First-principles data

Within GFN1-xTB (tight binding), SnSi4 in I41/amd (on the lattice of GeSi4) is found to have a K0 of 108 GPa. tetragonal Cs2MnF2Br4 in I4/mmm, no. 139 (in the unit cell of Cs2MnF2Cl4) was studied in HSE06 hybrid DFT, where its calculated energy gap equals 0.4 eV. orthorhombic BaSrGa6AlIn in Imm2, no. 44 (+1% biaxial strain parallel to (010)) was studied in PET-MAD-S 1.6 (machine-learned potential), where its E_strained − E_unstrained equals 1.405 meV per atom and its average in-plane stress (tensile positive) equals 0.971 GPa. hexagonal NiCu6In in P-6m2, no. 187 (in the unit cell of AuCu6In) was studied in r2SCAN meta-GGA, where its DOS within ~0.2 eV of EF equals 0.429 states/eV per atom. orthorhombic Fe2Ni in Immm, no. 71 was studied in r²SCAN+SOC, where its magnetization M equals 2.1 μB/atom. CsRb2MnO4 in I-4 (on the lattice of CsRb2ReO4) was studied in PBEsol+SOC, where its largest atomic spin magnetic moment equals 1.574 μ_B and its highest atom-resolved orbital moment mL in absolute value equals 0.032 μ_B. monoclinic AsSbSeTe2 in C2, no. 5 (at 3 GPa) was studied in DFT (PBEsol), where its calculated energy gap equals 0.0 eV. FePdMn2N in P4/mmm was studied in DFT-LDA, where its DOS within ~0.2 eV of EF equals 1.278 states/eV per atom, its spin polarization near the Fermi level equals 4.41 % and its largest atomic spin magnetic moment equals 1.797 μ_B. SrAu2GeS2Se2 in P1 was studied in WC, where its electron effective mass m* equals 0.41 mₑ. Within r2SCAN meta-GGA, Sr2PdLiAs2 in P-6m2 (-1% uniaxial strain along [010]) is found to have a calculated energy gap of 0.0 eV. trigonal Na3CrI6 in P-31c, no. 163 was studied in PET-OMat-S (machine-learned potential) (remark: without LO-TO splitting), where its highest-frequency Γ mode without LO–TO splitting equals 215 1/cm. monoclinic Y4Hf3Zr3O18 in Cm, no. 8 (at 7.5 GPa) was studied in r2SCAN meta-GGA, where its longest center-to-vertex distance in the O coordination polyhedron equals 2.364 angstrom and its volume change equals -3.893 %. La4Zn4Mg3In in Pm was studied in PET-OMat-S (machine-learned potential), where its formation energy equals -0.3 eV atom⁻¹. hexagonal HfPdP in P-62m, no. 189 was studied in PET-OMat-S (machine-learned potential), where its C44 equals 80.79 GPa, its Voigt-Reuss-Hill Poisson ratio ν_VRH equals 0.339, its longitudinal sound speed in the polycrystalline material equals 4.632 km s⁻¹, its isotropic aggregate VS equals 2.285 km s⁻¹ and its elastic Debye temperature θD equals 304.0 K. trigonal bismuth monosulfide in P-3m1, no. 164 (strained +2.4% in shear between [1-100] and [0001]) was studied in r²SCAN+D3(BJ) (remark: doubtful), where its DOS within ~0.4 eV of EF equals 0.135 states/eV per atom. hexagonal Ti3Co2Cu3 in P-62m, no. 189 was studied in DFT (PBEsol), where its average volume per atom equals 13 Å3/atom.